Crystal; Symmetry; System; Theory; Remark; Result
polar orthorhombic Hf0.5Zr0.5O2 containing Ge on 3.12% of cation sites and uncompensated V_O on 1.56% of O sites; -; stress-free, one quasi-random Zr16Hf15GeO63 cell; LDA; not checked against measurements; "a 5.204 Å; lattice parameter b 4.990 Å; lattice constant c 5.025 Å"
Ba3Sn5; Cmcm; r2SCAN structure, axes b < a < c; LAK; -; "areal ballistic conductance for transport normal to the (001) plane 0.199 ×10¹⁵ S/m²; areal ballistic conductance for transport normal to the (100) plane 0.160 ×10¹⁵ S/m²; areal ballistic conductance for transport normal to the (010) plane 0.188 ×10¹⁵ S/m²; areal ballistic conductance for transport normal to the (110) plane 0.181 ×10¹⁵ S/m²; areal ballistic conductance for transport normal to the (101) plane 0.182 ×10¹⁵ S/m²; areal ballistic conductance for transport normal to the (011) plane 0.197 ×10¹⁵ S/m²"
B substituting for Si at the (110) twin boundary in MnP-type NiSi; -; 1.47 solute atoms per nm²; PBEsol; not checked against measurements; E_seg at the most stable site vs. the same site type in bulk NiSi (negative if bound) -0.40 eV
OH on an outer site of N in free-standing monolayer MoSi2N4; -; -; r2SCAN+rVV10; -; stable charge state at midgap Fermi level 0.00 e
the aqueous cleavage of the Si-N bond of Si(NH2)2F-NHSiH3 (a cluster model of silicon nitride) by OH⁻ with N(CH3)4⁺; -; 3 further explicit waters, etchant at 1 mol/L, its parts already together, associative path; ωB97M-V/C-PCM//B3LYP-D4; this method missed its lab check; "ΔGRC relative to isolated reactants (T = 25 °C) 26.6 kJ mol⁻¹; relative Gibbs energy of TS1 (Si-O bond forming and H transfer, 25 °C, separated reactants taken as zero) 41.2 kJ mol⁻¹; Gibbs energy change from the separated reactants to the first intermediate (adduct) at 25 °C -17.7 kJ mol⁻¹; TS2 free energy referenced to the free reactants (H-transfer step, T = 25 °C) 27.2 kJ mol⁻¹; Gibbs free energy of the second intermediate (adduct) relative to the separated reactants at 25 °C 30.0 kJ mol⁻¹; product-complex free energy at 25 °C, referenced to the free reactants -33.0 kJ mol⁻¹"
RhAl(001)/PbTiO3(001)/RhAl(001) capacitor (P4mm film, Rh-terminated electrodes) under short-circuit boundary conditions; -; 17 cation planes thick, ending in PbO, CsCl-type RhAl strained to fit the film, abrupt single-domain model; RPBE on r2SCAN+rVV10 geometries; "not checked against measurements; the electrode is strained by up to 7.8%"; out-of-plane electric field Ez inside the film (negative if antiparallel to P) -0.9 MV/cm
cubic BAs; #216; Si on the B site, charge +1; PBEsol; -; "distance between Si and its 4 nearest As neighbours 2.28 Å; spring constant along the Si–As axis for each of the 4 nearest As atoms 11.9 eV/Å²"
LiRuIn2; #225; r2SCAN structure; r2SCAN+SOC + Boltzmann transport with a constant mean free path; "the same calculation in r2SCAN missed its lab check; the mean Hall coefficient's sign depends on the scattering that is assumed"; low-field Hall coefficient R0 at T = 295 K -0.573 ×10⁻¹⁰ m³/C